Crystal & Case & Theory & Remark & IR intensity per cell with the field normal to the surface [km/mol] \\
\hline
low-cristobalite SiO$_2$(101) (single-silanol coverage: 4.9 nm⁻²) & band of the symmetric N-C stretch of CH3 bonded to N (3 modes per cell) at the reacting site after the step Zr-O-H* + Hf(NMe2)4 → Zr-O-Hf(NMe2)3* + HNMe2 (earlier: ZrCl4 binds at O-H and loses Cl as HCl, then H2O replaces the grafted group's Cl with OH, releasing HCl (three times)), cell area 1.6 nm² & rev-vdW-DF2 & not checked against measurements; the product may have lower forms & 120 \\